First-principles data

monoclinic zirconium(IV) oxide (space group P2_1/c), pair made of Zr-site Mg and Zr-site Ge, charge -1, spin 1/2, about C1 symmetry, nucleus: Zr with 7 O at 2.09 to 2.21 Å, 3.12 Å from the atom with the most spin by HSE06 (remark: this charge is never the stable one; the isotropic part is numerically unsure by about 3 MHz; the isotropic part lacks core polarization) -> isotropic ⁹¹Zr hyperfine coupling a 4.92 MHz
hafnium zirconate (space group Pc), pair made of O-site C and O-site C, polar orthorhombic phase, Hf and Zr in alternate (001) planes, charge +1, spin 1/2, on the O site with 2 Hf and 2 Zr at a mean 2.19 Å and the O site with 2 Hf and 2 Zr at a mean 2.19 Å, about C1 symmetry, nucleus: Zr with 6 O at 1.97 to 2.43 Å and 2 C at 2.28 to 2.32 Å, 2.28 Å from the atom with the most spin by r2SCAN on HSE06 geometries (remark: hardly checked against measurements for such a metal; this charge is never the stable one; much of the isotropic part may be the PAW potential's error; the isotropic part is numerically unsure by about 3 MHz; the orbital term is left out, and may be large; the isotropic part lacks core polarization; in a test radical the isotropic part was over 25% off the all-electron value) -> isotropic ⁹¹Zr hyperfine coupling a 22.3 MHz
o-hafnium(IV) oxide (space group Pca2_1), pair made of Hf-site Zr and O-site F, charge 0, spin 1/2, on the O site with 3 Hf at a mean 2.10 Å, about C1 symmetry, nucleus: Zr with 6 O at 2.10 to 2.38 Å and 1 F at 2.21 Å, part of the defect and with the most spin by HSE06 (remark: hardly checked against measurements for such a metal; much of the isotropic part may be the PAW potential's error; the isotropic part is numerically unsure by about 3 MHz; the electron may be partly the host's own; the orbital term is left out, and may be large; the isotropic part lacks core polarization) -> isotropic ⁹¹Zr hyperfine coupling a 94.7 MHz
zircon-type ZrSiO4, pair made of a Zr vacancy and O-site F, charge 0, spin 1/2, about C1 symmetry, nucleus: Zr with 8 O at 2.13 to 2.28 Å, 4.16 Å from the atom with the most spin by HSE06 (remark: this charge is never the stable one; the isotropic part is numerically unsure by about 3 MHz; the isotropic part lacks core polarization) -> isotropic ⁹¹Zr hyperfine coupling a 0.88 MHz
low quartz (silicon(IV) oxide), pair made of Si-site Zr and Si-site Zr, charge +1, spin 1/2, about C1 symmetry, nucleus: Zr with 4 O at 1.91 to 2.10 Å, part of the defect, 2.1 Å from the atom with the most spin by HSE06 (remark: the isotropic part is numerically unsure by about 3 MHz; the isotropic part lacks core polarization) -> isotropic ⁹¹Zr hyperfine coupling a 16.2 MHz
alpha-aluminum(III) oxide (space group R-3c), pair made of Al-site Zr and Al-site Hf, charge -1, spin 1/2, about C1 symmetry, nucleus: Zr with 6 O at 2.08 to 2.23 Å, part of the defect and with the most spin by DD-PBE0 on HSE06 geometries (remark: hardly checked against measurements for such a metal; much of the isotropic part may be the PAW potential's error; the isotropic part is numerically unsure by about 3 MHz; the orbital term is left out, and may be large; the isotropic part lacks core polarization) -> isotropic ⁹¹Zr hyperfine coupling a 38.9 MHz
MgO (space group Fm-3m), Zr on Mg's site, charge +1, spin 1/2, about D4h symmetry, nucleus: Zr with 6 O at 2.10 to 2.18 Å, part of the defect and with the most spin by PBEsol on HSE06 geometries (remark: hardly checked against measurements for such a metal; much of the isotropic part may be the PAW potential's error; the isotropic part is numerically unsure by about 3 MHz; the orbital term is left out, and may be large; the isotropic part lacks core polarization) -> isotropic ⁹¹Zr hyperfine coupling a 89.8 MHz